Computed values

formula & space group & theory & resistivity × MFP, worst axis [×10⁻¹⁶ Ω m²] & spin polarization P of the electric current [%] \\
\hline
manganese germanide (Mn5Ge2) & No. 72 & DFT-r2SCAN & 31.6 & -42 \\